First-principles data

Task: estimate the the RPA on formation and cohesion (on r2SCAN's orbitals) result for Co2HfGe [Fm-3m] (remark: from ferromagnetic hcp Co).
Answer: formation energy E_f at the RPA level -0.38 eV/atom

Task: estimate the the RPA on formation and cohesion (on r2SCAN's orbitals) result for V6MoTc2 [P-3m1].
Answer: formation energy E_f at the RPA level -0.26 eV/atom

Q: What does the RPA on formation and cohesion (on r2SCAN's orbitals) give for CaCuGa [Pnma, orthorhombic]?
A: The formation energy E_f at the RPA level is -0.33 eV/atom and the E_coh (RPA) is 2.84 eV/atom.

Q: What does the RPA on formation and cohesion (on r2SCAN's orbitals) give for B2 FeCo [Pm-3m] (remark: from ferromagnetic hcp Co)?
A: The formation energy E_f at the RPA level is -0.12 eV/atom.

Task: estimate the the RPA on formation and cohesion (on r2SCAN's orbitals) result for Ta5C4N [I4/m].
Answer: formation energy E_f at the RPA level -0.80 eV/atom and E_coh (RPA) 8.15 eV/atom

Task: estimate the the RPA on formation and cohesion (on r2SCAN's orbitals) result for Ba₂Nb₅O₉ [P4/mmm, tetragonal].
Answer: formation energy E_f at the RPA level -2.76 eV/atom and E_coh (RPA) 6.54 eV/atom

Task: estimate the the RPA on formation and cohesion (on r2SCAN's orbitals) result for Ti₂BiO [Cmmm, orthorhombic] (remark: from hcp Ti).
Answer: formation energy E_f at the RPA level -1.35 eV/atom

When Nb5Si3 (I4/mcm) is measured, the formation enthalpy is -116 kcal/mol, or -0.6288 eV/atom (298 K).
Q: What does the RPA on formation and cohesion (on r2SCAN's orbitals) give for Nb₅Si₃ (pentaniobium trisilicide) [I4/mcm, tetragonal]?
A: The formation energy E_f at the RPA level is -0.69 eV/atom and the E_coh (RPA) is 6.71 eV/atom.

Q: What does the RPA on formation and cohesion (on r2SCAN's orbitals) give for NaW3C2N2 [P63/mmc]?
A: The formation energy E_f at the RPA level is -0.31 eV/atom and the E_coh (RPA) is 6.57 eV/atom.

Task: estimate the the RPA on formation and cohesion (on r2SCAN's orbitals) result for WIr₂ [Pnma, orthorhombic].
Answer: formation energy E_f at the RPA level -0.38 eV/atom and E_coh (RPA) 8.02 eV/atom

Measurements on LaNi5 (P6/mmm) find a formation enthalpy of -159.1 kJ/mol (298 K, HCl solution calorimetry).
Task: estimate the the RPA on formation and cohesion (on r2SCAN's orbitals) result for CaCu5-type LaNi5 [P6/mmm].
Answer: formation energy E_f at the RPA level -0.24 eV/atom

Q: What does the RPA on formation and cohesion (on r2SCAN's orbitals) give for TaCo [Pm3̄m, cubic] (remark: from ferromagnetic hcp Co)?
A: The formation energy E_f at the RPA level is -0.07 eV/atom.

Q: What does the RPA on formation and cohesion (on r2SCAN's orbitals) give for ScTiNiSi₂ [Pmmn, orthorhombic] (remark: from hcp Ti)?
A: The formation energy E_f at the RPA level is -0.70 eV/atom.

Q: What does the RPA on formation and cohesion (on r2SCAN's orbitals) give for NaTaS2 [P63/mmc]?
A: The formation energy E_f at the RPA level is -1.37 eV/atom and the E_coh (RPA) is 5.01 eV/atom.

Task: estimate the the RPA on formation and cohesion (on r2SCAN's orbitals) result for SrMg₃Rh₂ [P6/mmm, hexagonal].
Answer: formation energy E_f at the RPA level -0.29 eV/atom and E_coh (RPA) 3.11 eV/atom